Simulation summary

Compound, Symmetry, Case, Theory, Remark, Result
ordered AlSb0.75As0.25, P-43m, "Au atom occupying an Al lattice site, an ordered alloy", r2SCAN+rVV10, -, Bader charge of the Au atom in charge state +1 -0.42 e; Bader charge of the Au atom in charge state -1 -0.48 e; Bader charge of the Au atom in charge state -2 -0.50 e
ZrC, Fm-3m, "Ni atom occupying a Zr lattice site, rich limits set by the pure elements or spontaneous vacancies, ignoring other compounds", RPBE on r2SCAN geometries, not checked against measurements, "Ni impurity formation energy in the Zr-rich limit, referenced to bulk Ni 4.79 eV; Ni impurity formation energy in the C-rich limit, referenced to bulk Ni 3.91 eV"
the gas-phase ligand exchange SiH(CH3)2(N(CH3)2) + SiH4 → SiH2(CH3)(N(CH3)2) + SiH3CH3, -, -, PBE0-D3(BJ)//ωB97X-D3(BJ), not checked against measurements, activation enthalpy ΔH‡ at 298 K for the singlet pathway from isolated reactants 238.9 kJ mol⁻¹
gaseous Sb(NCO)3, -, name: tris(isocyanato)antimony, ωB97X-D3(BJ), -, energy of zero-point vibrations 1.097 eV
bare α-Al2O3(0001), -, "reaction SiH2Cl2 → SiH2Cl* + Cl* (dissociative adsorption), 1.37 nm² cell", r2SCAN+rVV10, -, length of the newly formed Si–O bond in the product 1.65 Å; length of the newly formed Cl–Al bond in the product 2.13 Å
InGaZnO4, P2/m, "Ga-on-Zn antisite paired with a Li atom occupying a Zn lattice site, Ga and Zn ordered in rows, charge +1, spin 1/2, about C1 symmetry, nucleus: O with 2 Ga at 1.85 to 2.12 Å and 2 Zn at 2.05 to 2.06 Å, 2.62 Å from the atom with the most spin", hybrid DFT (HSE06), -, a_iso(¹⁷O) -7.99 MHz; anisotropic ¹⁷O hyperfine coupling constant b (A∥ = a + 2b) -11.8 MHz; quadrupolar coupling constant χ of oxygen-17 -3.09 MHz; η_Q 0.41; local spin population from Voronoi analysis 0.064 electrons; integrated s spin density inside the atomic PAW sphere 0.002 electrons
the reaction CH2NH2* → CH2NH* + H* on Al/Cu-terminated η2-CuAl(001) (axes b < c < a), -, -, rev-vdW-DF2, this method missed its lab check, transition-state energy relative to the adsorbed reactant 1.16 eV
gaseous FeO, -, name: iron monoxide, binary-encounter-Bethe (BEB) theory on G0W0 levels//ωB97X-D3(BJ), not checked against measurements, ⟨σ_ion v⟩ for Maxwellian electrons at kT_e = 2 eV 3e-16 m³/s; ⟨σ_ion v⟩ for Maxwellian electrons at kT_e = 3 eV 2e-15 m³/s; ⟨σ_ion v⟩ for Maxwellian electrons at kT_e = 5 eV 1.1e-14 m³/s; ⟨σ_ion v⟩ for Maxwellian electrons at kT_e = 10 eV 4.7e-14 m³/s